{"formula": "NbPt2Be", "sg": "P4/mmm", "xc": "DFT (r2SCAN)", "unscreened free-carrier plasma energy ħω_p [eV]": 5.84, "smallest principal Drude plasma energy ħω_p [eV]": 5.06, "LSPR quality factor −ε′/ε″ (λ = 633 nm)": 0.01, "solar absorptance at zero transmittance [%]": 39, "visible light transmission (VLT) through a 10 nm film [%]": 18, "spectral width of the indefinite-permittivity range [eV]": 0.00}
{"formula": "Na₂PuAgSb₂", "sg": "#26", "xc": "r²SCAN+rVV10", "formation energy from the elements [eV/atom]": -0.59}
{"formula": "YZr₂", "sg": "#63", "xc": "DFT (r2SCAN)", "imaginary part of the dielectric constant due to interband transitions at 3 eV": 15, "imaginary part of the dielectric constant due to interband transitions at 5 eV": 5.8}
{"formula": "FeSb₄", "sg": "#20", "xc": "DFT (r2SCAN)", "nearest-neighbour Fe–Sb distance [Å]": 2.52}
{"formula": "Ba₂CdUS₅", "sg": "#36", "xc": "r²SCAN+rVV10", "N_V (300 K) [cm^-3]": 8.8e+19, "energy separation to the next valence band of the same spin [eV]": 0.00, "energy spacing ΔE between the α- and β-spin valence-band tops [eV]": 1.37}
{"formula": "Tc₂O₃Br₄", "sg": "#12", "xc": "r²SCAN+rVV10", "average volume of technetium atoms by Bader partitioning [Å3]": 11.4, "average volume of oxygen atoms by Bader partitioning [Å3]": 13.3, "average volume of bromine atoms by Bader partitioning [Å3]": 33.9}
{"formula": "K₂YbCdAs₂", "sg": "#115", "xc": "r²SCAN+rVV10", "m_e* (∥ ab) [m_0]": 0.53, "electron m* (∥ c) [m_0]": 0.62}
{"formula": "C₁₅H₁₂N₂OS", "sg": "#2", "xc": "r²SCAN+rVV10", "number of electrons in occupied 2p states per C atom": 2.7, "VBM-referenced center of mass of the occupied C 2p partial DOS [eV]": -5.02, "number of electrons in occupied 1s states per H atom": 0.7, "VBM-referenced center of mass of the occupied H 1s partial DOS [eV]": -5.89, "number of electrons in occupied 2p states per O atom": 4.6, "VBM-referenced center of mass of the occupied O 2p partial DOS [eV]": -3.47}